crystal, symmetry, case, functional, remark, result
monoclinic hafnia, -, "(H_i + Sn_Hf) complex, spin state with total moment 1 μB for defect charge 0 and 0 μB for defect charge -1, metastable form of the defect at charge 0", DD-r2SCAN, one charge is never the lowest (negative U); it has rearranged away from the named sites; such values missed their lab check, "vertical transition energy for radiative electron capture, initial charge state 0 1.46 eV; optical ionization energy (vertical) for electron detrapping from charge -1 5.15 eV"
WSi2, I4/mmm, "interstitial N, most stable site, N next to 2 Si and 2 W", r2SCAN, "rough, from a coarse k-mesh", Ω_rel 10.5 Å3
substitutional S on the O site near the interface of amorphous Al2O3 on monolayer MoS2, -, "6.6 Å into the amorphous Al2O3 from interface 1, at a site bonded to 3 Al, Fermi level at the VBM of monolayer MoS2, against orthorhombic S8 and O2 molecules", HISS, one site in one model; includes a wider rearrangement of the stack; not checked against measurements, defect formation energy in charge state +2 2.23 eV
amorphous indium gallium oxide with an atomic In:Ga ratio of 1:5, -, "In atom (neighbours O at 2.06, 2.13 and 2.19 Å; nearest metal Ga at 3.12 Å; 2.06 Å from the defect) with the most spin in its sphere at an O vacancy (charge +1; the missing O was bonded to 1 In and 2 Ga; nearest metals In at 2.1 Å, Ga at 2.2 Å, Ga at 2.4 Å, Ga at 2.8 Å and Ga at 2.8 Å)", LAK on r2SCAN geometries, a learned potential made the glass; this form is never the stable one in HSE06, s-orbital spin population in the atom's PAW sphere 0.218 electrons; spin-up minus spin-down p occupancy of the atom's PAW sphere 0.082 electrons; spin-up minus spin-down d occupation in the atom's PAW sphere 0.000 electrons
splitting of SiH(CH3)3* into SiH(CH3)2* and CH3* on the (110) face of molybdenum with preadsorbed chlorine at 8.0 × 10¹⁴ cm⁻², -, surface cell area 1.12 nm², harmonic transition-state theory on RPBE//rev-vdW-DF2, "the barrier may be too high, as the path starts above the reactants' lowest state; the layer rearranges into a higher form than its reference, and a lower one may exist; may be too fast, as any rise to the separated fragments isn't counted", "log10 of the reactive sticking coefficient at 300 °C, neglecting site blocking by the layer -40.7"
the reaction Si3H8* → SiH3SiH2SiH2* + H* on Ni/Si-terminated NiSi(111) precovered with 1.9 dmap per nm², -, "1.54 nm² cell, dmap: 1-dimethylamino-2-propoxide", harmonic transition-state theory on rev-vdW-DF2, "this method missed its lab check on clean surfaces' barriers; the layer rearranges into a lower form than its reference; the layer has a lower arrangement that the search missed; getting through the layer probably has a higher barrier; no saddle, as the path falls straight to the products", "log10 of the reverse rate constant in s⁻¹ at 300 °C, per site at unit coverages 1.6"
clean Al(111) surface after addition of 3.6 Cl/nm², -, "recoil ejection of Cl from the surface, T = 0 K, cell area A = 0.83 nm², outward recoil ⊥ surface, outermost Cl bound to 1 surface Al", r2SCAN, -, length of the Cl-Al bond anchoring it to the surface prior to recoil 2.12 Å; net Bader charge of the kicked chlorine atom prior to recoil -0.80 e; mean Bader charge on the bonded Al neighbors before the kick 1.52 e
Zn solute atom in the Σ7 (321)/[-111] symmetric tilt GB in face-centred cubic Rh, -, "Rh substitutional site, 2.4 Å off the boundary plane, 1 solute/0.81 nm²", r2SCAN, this method missed its lab check, impurity segregation energy with respect to the substitutional position in bulk Rh (negative = attractive) -0.05 eV
"W(110), with half a layer of O in threefold hollows (2×1)", -, "N atom (in C6H18N3Ti; bonded to 2 C and Ti, and to W of the surface) of the adsorbed product of the step Ti(NMe2)4 → Ti(NMe2)3* + NMe2*, coverage 0.88 per nm²", r2SCAN ΔSCF on r2SCAN+rVV10 geometries, not checked against measurements; the product may have lower forms, "N 1s BE shift vs. N bonded to 2 C and Ti in Ti(NMe2)4(g) (adsorbate-free surface WF added) 0.48 eV; initial-state part of the N 1s shift (relative to N bonded to 2 C and Ti in gaseous Ti(NMe2)4, after adding the adsorbate-free surface's work function) 2.55 eV; final-state (screening) part of the N 1s shift (relative to N bonded to 2 C and Ti in gaseous Ti(NMe2)4, after adding the adsorbate-free surface's work function) -2.07 eV"
α-cristobalite SiO2(101) with 4.9 single silanols per nm², -, "band of the torsion of OH bonded to Si (2 modes per cell) at the reacting site before the step O-HfCl3* + glycol → O-HfCl2(OCH2CH2OH)* + HCl (earlier: HfCl4 binds at O-H and loses Cl as HCl), 1.6 nm² cell", r2SCAN+rVV10, "such values missed their lab check in r2SCAN+rVV10; less sure, as it couples to atoms that were held", ν̃_harm of the band's lowest-wavenumber component 482 cm⁻¹; ω_harm (highest mode of the band) 509 cm⁻¹; harmonic vibrational wavenumber for light polarised along the surface normal 487 cm⁻¹; harmonic IR band position for light polarized parallel to the surface 498 cm⁻¹
(001) silicon with a nitrided SiO2 dielectric, -, "regular Si-Si bond with added H and OH (charge 0; 1.0 Å into the Si from the interface; nearest its centre are O at 1.0 Å, H at 1.4 Å and Si at 1.5 Å) in a stack", PBEsol on HSE06 geometries, atoms' shifts narrowly missed their lab check; one small model of the interface, "initial-state O 1s BE with the defect minus that without it, for one atom 3.9 Å from the defect center 0.06 eV; initial-state Si 2p BE with the defect minus that without it, for one atom 4.4 Å from the defect center -0.16 eV; initial-state Si 2p BE with the defect minus that without it, for one atom 4.6 Å from the defect center -0.11 eV; initial-state Si 2p BE with the defect minus that without it, for one atom 4.8 Å from the defect center -0.07 eV; initial-state Si 2p core-electron binding energy shift (ΔCEBE) induced by the defect on one atom lying 5.1 Å from its centre, the lower in value of 2 classes at that radius -0.07 eV; change in Si 2p binding energy on introducing the defect (initial-state model, single atom, higher in value of 2 kinds of site 5.1 Å from the defect centre) -0.01 eV"
Pca2₁ Hf0.5Zr0.5O2, -, "uniform cation-plane-crossing switching path through Pbcm (oxygen crosses), (011) film, ε_biax = +3%, one quasirandom Hf16Zr16O64 cell", r2SCAN+rVV10, not checked against measurements, ΔE_sw (switching barrier) 144.1 meV per formula unit; spontaneous polarization P_s (half the switched charge along c) 73.7 μC/cm²; out-of-plane spontaneous polarization 50.6 μC/cm²
TiRu, Pm-3m, "Cl_i, Cl2 partial pressure of 1 bar, provided no compound precipitates", r2SCAN, not checked against measurements, log10 of the chlorine solubility (atoms per host atom) at 100 °C -73.9; log10 of the chlorine solubility (atoms per host atom) at 400 °C -43.1; log10 of the chlorine solubility (atoms per host atom) at 800 °C -28.8
clean Ir(111) surface, -, "N atom (in C6H18N3Ti; bonded to 2 C and Ti) of the adsorbed product of the step Ti(NMe2)4 → Ti(NMe2)3* + NMe2*, 0.98 nm⁻² coverage", r2SCAN ΔSCF on r2SCAN+rVV10 geometries, "its lab check passed, but had no case like this; the product may have lower forms; the hole is probably overscreened in this small cell", "binding energy of the N 1s photoemission line (zero at the Fermi level, calibrated using one measured line) 397.79 eV"
the gas-phase dissociation MnCp(CO)2(CNMe)⁺ → MnCp(CO)(CNMe) + CO⁺, -, CNMe: methyl isocyanide, ωB97M-V//ωB97X-D3(BJ), not checked against measurements; the double hybrid and the other functionals disagree; a ground state's spin is unsure, ΔE_diss(0 K) 9.52 eV
amorphous Ga2O3, -, "O atom (bonded to 3 Ga; 3.77 Å from the defect) at interstitial H (charge -1; as H on metal; nearest metals Ga at 1.6 Å, Ga at 2.3 Å, Ga at 3.0 Å, Ga at 3.1 Å and Ga at 3.2 Å)", r2SCAN, "not checked against measurements; a learned potential made the glass; usually not the lowest form at this charge; without the cell's charged background, about 0.2 eV higher per unit of positive charge; with the core hole its sign may differ", "ΔE_B(O 1s, initial state) with respect to the pristine-film O average -0.34 eV; ΔE_B(O 1s, initial state) with respect to the same site in the defect-free cell -0.06 eV"